First-principles data

compound  space group  method  remark  highest zone-center phonon [cm-1]
InVF3  Pm-3m  r2SCAN+U  without LO-TO splitting  434